{"compound": "B1 magnesium monoxide", "system": "lead-for-magnesium substitution (Pb_Mg), spin state with total moment 0 μB for defect charge +2 and 1 μB for defect charge +1", "method": "DD-r2SCAN", "remark": "such values missed their lab check", "vertical optical emission energy, conduction band to defect, charge +2 before capture [eV]": 2.87, "optical ionization energy (vertical) for electron detrapping from charge +1 [eV]": 6.04, "vertical luminescence energy for valence-band hole capture, initial defect charge +1 [eV]": 2.58, "vertical photoionization energy for hole emission from charge state +2 [eV]": 5.75}
{"compound": "NbAl3", "space_group": "I4/mmm", "system": "D022 structure, under a constant hydrostatic pressure of 4 GPa, in tension along [100], other stresses relaxed, stress and strain counted from the hydrostatic state", "method": "DFT-r2SCAN", "true stress in tension at 1% strain [GPa]": 2.38, "true stress in tension at 2.5% strain [GPa]": 5.88, "true stress in tension at 5% strain [GPa]": 11.4, "true stress in tension at 7.5% strain [GPa]": 16.5, "true stress in tension at 10% strain [GPa]": 21.0, "true stress in tension at 12.5% strain [GPa]": 24.6}
{"compound": "otherwise clean GaP(001)-2×4 with mixed dimers", "system": "reaction AsH2C(CH3)3(g) + Cl* → AsHC(CH3)3* + HCl(g) (exchange with a surface group; the molecule's H atom bonds to the surface group's Cl atom, and the rest of the molecule stays on the surface) at a surface Ga atom, a neighbouring P bears H, 2.36 nm² cell", "method": "r2SCAN+rVV10", "remark": "not checked against measurements; the barrier may be largely the molecule's release from another site", "barrier height ΔE‡ referenced to the adsorbed reactant state [eV]": 1.12, "energy of the activated complex with the isolated reactants taken as zero [eV]": 0.03, "reverse activation barrier Ea,r with respect to the adsorbed products [eV]": 0.18, "largest energy rise from any state to any later state along the reaction coordinate, including product desorption [eV]": 1.36}
{"compound": "the reaction Si2H6* → SiH3SiH2* + H* on Mo(110) precovered with 3.6 Br per nm²", "system": "1.12 nm² cell", "method": "harmonic transition-state theory on RPBE//rev-vdW-DF2", "remark": "an adsorbate has partly split; it may split as it lands; may be too fast, as any rise to the separated fragments isn't counted; a reactant or product has no intact minimum; further bonds break past the saddle", "log10(k1/s⁻¹), forward step, T = 200 °C": 13.0, "log10(k1/s⁻¹), forward step, T = 300 °C": 13.1, "log10(k1/s⁻¹), forward step, T = 400 °C": 13.1}
{"compound": "a-HfO2/a-SiO2 between TiN(001) electrodes with 1.7 extra O atoms per nm²", "system": "O atom (bonded to 3 Hf at 2.07 to 2.45 Å and 1 Ti at 2.10 Å; 3.3 Å from the defect's centre; 2.0 Å into the amorphous HfO2 from the electrode's outer plane) at interstitial H (4.0 Å into the amorphous HfO2 from the electrode's outer plane) in a stack", "method": "LAK ΔSCF on r2SCAN geometries", "remark": "atoms' shifts narrowly missed their lab check; one small model of the interface; the stack has a lower, rebuilt form; includes a wider rearrangement of the stack", "XPS binding-energy shift of O 1s from the same atom's defect-free value [eV]": -0.35}
{"compound": "non-crystalline In-Zn oxide of metal composition In:Zn = 1:5", "system": "Zn atom (bonded to 3 O and 1 H; to 3 O without the defect; 1.72 Å from the defect) at two interstitial H from a split H2 (charge 0; as one H on metal and a hydroxyl; the metals nearest to either H are Zn at 1.7 Å, Zn at 1.7 Å, Zn at 2.3 Å, Zn at 2.4 Å and Zn at 2.6 Å)", "method": "DFT-r2SCAN", "remark": "not checked against measurements; a learned potential made the glass; with the core hole its sign may differ", "ΔEB(Zn 1s, initial state) with respect to the pristine-film Zn average [eV]": 0.24, "initial-state ΔBE(Zn 1s) vs. the same atom without the defect [eV]": -0.41}
{"compound": "am-Ta2O5 with a surface OH concentration of 4.7 per nm²", "system": "C atom (bonded to 3 H and C) of intact adsorbed acetic acid, coverage 0.79 × 10¹⁴ cm⁻²", "method": "HSE06 ΔSCF on r2SCAN+rVV10 geometries", "remark": "not checked against measurements; one small patch, and a learned potential made the glass; the surface is metastable, as it has a lower form; at best metastable, as a reacted form is lower", "C 1s core-electron binding energy shift (ΔCEBE) relative to C bound to 3 H and C in an isolated AcOH molecule [eV]": -1.04}
{"compound": "fluorinated α-phase Al2O3(0001) with 10.2 F per square nanometre", "system": "reaction Al(acnac)* + F* + Hacnac(g) → Al(acnac)2* + HF(g) (acnac = 4-iminopent-2-en-2-olate) at a top Al atom (originally bonded to 3 F and 3 O), 1.37 nm² cell of a rebuilt version of the surface", "method": "r2SCAN+rVV10", "remark": "not checked against measurements; the surface has many rebuilt forms, and lower ones may exist", "ligand-uptake reaction energy [eV]": -0.47}
{"compound": "SiH4 adsorbate on delta-Ni2Si(100) indexed with b < a < c, Ni termination, precovered with Cl at 5.7 nm⁻²", "system": "supercell area of 1.05 nm²", "method": "rev-vdW-DF2", "shortest Si–Ni bond length between adsorbate and surface [Å]": 2.27, "shortest H–Ni bond length between adsorbate and surface [Å]": 1.55, "longest Si-H bond length in the adsorbate [Å]": 1.73}
{"compound": "Hf-site In near the a-HfO2/a-InGa3Zn2O8 interface", "system": "site in the amorphous HfO2 film, 1.5 Å off interface 1, CN = 5 (O)", "method": "DFT-HSE06", "remark": "one site in one model; the glass itself may hold the carrier; this method missed its lab check", "E(0/-1) − EV, with EV of amorphous InGa3Zn2O8 [eV]": 0.73, "depth of the (0/-1) defect level below the conduction band edge of amorphous InGa3Zn2O8 [eV]": 2.13, "E(0/-1) − EV, with EV of amorphous HfO2 [eV]": 0.18, "depth of the (0/-1) defect level below the conduction band edge of amorphous HfO2 [eV]": 5.37}
{"compound": "the aqueous equilibrium [Ce(H2PO4)(H2O)7]²⁺ + H2PO4⁻ ⇌ [Ce(H2PO4)2(H2O)6]⁺ + H2O", "system": "ligand, in any protonation state: phosphate", "method": "PBE0-D3(BJ)/SMD//B3LYP-D4 with no outer waters", "remark": "the same calculation in ωB97M-V/SMD missed its lab check; the method's mean absolute error on like measurements is 10.0 log units", "log stability constant (log₁₀ K) at 25 °C": 9.1}
{"compound": "α-cristobalite SiO2(101) with 4.9 single silanols per nm²", "system": "reaction O-H* + Si(NMe2)4 → O-Si(NMe2)3* + HNMe2 (first ligand exchange), 1.63 nm² cell", "method": "HSE06-D3(BJ)//r2SCAN+rVV10", "remark": "r2SCAN+rVV10 missed its lab check on barriers", "barrier height ΔE‡ referenced to the adsorbed reactant state [eV]": 0.92, "energy of the activated complex with the isolated reactants taken as zero [eV]": -0.08, "reverse activation barrier Ea,r with respect to the adsorbed products [eV]": 1.57, "largest energy rise from any state to any later state along the reaction coordinate, including product desorption [eV]": 0.92}
{"compound": "clean (110) facet of RuO2", "system": "ordered monolayer of the carboxylic acid C13H26O2 (R-COOH → RCOO* + H*, R = dodecyl, H* on a surface anion), surface density 5.1 molecules per nm², 2 in each cell", "method": "rev-vdW-DF2", "remark": "r2SCAN+rVV10's magnetism here may be an artefact; not every molecule is bonded to the surface; protons moved, so the layer isn't quite the equation's product; without spin, though the layer may be magnetic", "number of gauche defects in the tails [per cell]": 0, "⟨N_bonds⟩ (molecule–surface) [per molecule]": 1, "bond length ⟨r(O_mol–Ru_surf)⟩ [Å]": 2.08}
{"compound": "non-crystalline Ga-Zn oxide of metal composition Ga:Zn = 1:2", "system": "O atom (bonded to 2 Ga and 1 Zn at 1.83 to 2.00 Å) (the higher in coupling of 2 such), defect-free, melt-quenched sample 4", "method": "HSE06 on r2SCAN geometries", "remark": "such values missed their lab check; a learned potential made the glass", "oxygen-17 quadrupolar coupling C_Q [MHz]": 5.57}
{"compound": "stepped Al(100) surface with a single Ni adatom at a close-packed step", "method": "r2SCAN+rVV10", "remark": "this method missed its lab check on metal adatoms; one such structure, met by chance", "adsorption energy of the atom from vacuum, after it has incorporated into or reconstructed the surface [eV]": -5.406}
{"compound": "gas-phase ion-pair formation e⁻ + Mn(OH)(hfac) → Mn(OH)⁺ + hfac⁻ + e⁻", "system": "hfac: hexafluoroacetylacetonato", "method": "ωB97M-V//ωB97X-D3(BJ)", "remark": "not checked against measurements", "thermodynamic threshold (T = 0 K) [eV]": 8.08}
{"compound": "gas-phase conversion of SiH2(OCH3)2 to SiH3OCH3 via protonolysis by H2 with release of CH3OH", "method": "ωB97M-V//ωB97X-D3(BJ)", "ΔH of reaction at 298 K [kJ/mol]": 106.1, "ΔGr at 1 bar and 100 °C [kJ/mol]": 88.8, "ΔGr at 1 bar and 200 °C [kJ/mol]": 83.8, "ΔGr at 1 bar and 300 °C [kJ/mol]": 79.1, "ΔGr at 1 bar and 400 °C [kJ/mol]": 74.5}
{"compound": "GeO2 (amorphous)", "system": "one Ar atom, at one cell's bottleneck, in a ring of 7 Ge and 7 O atoms, centred 2.36 Å from the nearest atom of the undisturbed glass, closest contact Ar to O 2.77 Å", "method": "r2SCAN+rVV10", "remark": "a learned potential made the glass", "length of the diffusive jump over the energy barrier [Å]": 6.0, "greatest start-to-end displacement of an atom of the glass matrix in the activated hop [Å]": 0.1, "hopping barrier for that one jump from its shallower minimum, using coarser settings [eV]": 0.70, "saddle-point energy of that single hop relative to its lower-energy endpoint (lower-precision settings) [eV]": 0.78}
{"compound": "Mo/Si-terminated tetragonal MoSi2(110) with one Mo atom at 2.3 Å depth replaced by Br", "system": "optimized geometry has Br off its nominal site", "method": "RPBE on rescaled rev-vdW-DF2 geometries", "remark": "the same calculation in rev-vdW-DF2 missed its lab check on pure metals; a host atom moved far off its site; metastable, as a structure with a displaced host atom lies over 1 eV lower", "Br_Mo defect formation energy with chemical potentials fixed by gas-phase HBr minus ½ H2 for Br and the elemental solid for Mo [eV]": 5.91, "seg. energy (ref. like site at depth 4.6 Å, negative favors this site) [eV]": -1.92}
{"compound": "Ir(111) slab with a p(2×2) array of O adatoms in threefold fcc positions (¼ monolayer)", "system": "I atom (bonded to Ti) of intact adsorbed TiI4, coverage 0.98 × 10¹⁴ cm⁻²", "method": "r2SCAN ΔSCF on r2SCAN+rVV10 geometries", "remark": "its lab check passed, but had no case like this; at best metastable, as a reacted form is lower; a bond of the surface opens", "I 3d5/2 core-level binding energy (CLBE, Fermi-level reference, aligned to one measured peak) [eV]": 618.32}
{"compound": "wurtzite AlN(0001) capacitor with Ru(0001) electrodes under short-circuit boundary conditions", "system": "8 cation planes thick, hcp Ru strained to fit the film, abrupt single-domain model, with 2/3 N added for each outermost cation at its top interface, polarized toward the top interface", "method": "RPBE on r2SCAN+rVV10 geometries", "remark": "not checked against measurements", "internal electric field along the film normal (positive along the polarization) [MV/cm]": -0.3}
{"compound": "amorphous In-Ga-Zn oxide (In:Ga:Zn = 4:1:1)", "system": "O atom (of those within 4 Å) whose 1s level changes most at an O vacancy (charge +2)", "method": "r2SCAN with a full core hole", "remark": "such values missed their lab check; a learned potential made the glass; some sites include a lasting rearrangement of the glass", "edge-onset shift of the O K-edge X-ray absorption, same atom with versus without the defect, mean over 5 sites bonded to 3 In [eV]": -0.15, "edge-onset shift of the O K-edge X-ray absorption, same atom with versus without the defect, mean over 6 sites bonded to 4 In [eV]": -0.15, "shift of the O K-edge absorption onset relative to the same atom without the defect, mean over the 4 sites bonded to 1 In, 1 Ga and 1 Zn [eV]": -0.33, "site-averaged oxygen K-edge X-ray absorption centroid shift (31 sites, each referenced to the same atom without the defect) [eV]": -0.12, "O K-edge XANES centroid shift vs. the same atom without the defect (min of 31 sites) [eV]": -0.56, "first-moment (centroid) shift ΔE of the O K-edge absorption versus the same atom in the defect-free host, highest of 31 sites [eV]": 0.75}
{"compound": "AuAl2", "space_group": "Fm-3m", "system": "He trapped at a vacancy of Al", "method": "r2SCAN+rVV10 on rescaled r2SCAN geometries", "remark": "not checked against measurements; a site further from the vacancy may bind it more", "log10 of the vacancy concentration per host atom required to trap 50% of the He at 100 °C": -1.6, "log10 of the vacancy concentration per host atom required to trap 50% of the He at 400 °C": -1.4, "log10 of the vacancy concentration per host atom required to trap 50% of the He at 800 °C": -1.4}
{"compound": "4H-carborundum", "space_group": "P6_3mc", "system": "vacancy–nitrogen complex (Va_Si–N_C), at the h site of C and the k site of Si, spin moment 2 μB in charge state -1 and 1 μB in charge state -2", "method": "DD-r2SCAN", "remark": "such values missed their lab check", "vertical optical emission energy, conduction band to defect, charge -1 before capture [eV]": 0.69, "optical ionization energy (vertical) for electron detrapping from charge -2 [eV]": 1.38, "vertical luminescence energy for valence-band hole capture, initial defect charge -2 [eV]": 2.12, "vertical photoionization energy for hole emission from charge state -1 [eV]": 2.82}